Simulation summary

| Compound | Case | Method | Remark | Harmonic frequency [1/cm] |
|---|---|---|---|---|
| amorphous SiO2 with a surface OH density of 4.1 nm⁻² | band of the O-H stretch of hydrogen-bonded OH bonded to Si (one mode per cell) at the reacting site before the step O-H* + O-HfI3* → (O)2HfI2* + HI (earlier: HfI4 binds at O-H and loses I as HI), simulation cell of 1.5 nm² | PBEsol | such values missed their lab check in r2SCAN+rVV10; one small patch, and a learned potential made the glass | 3326 |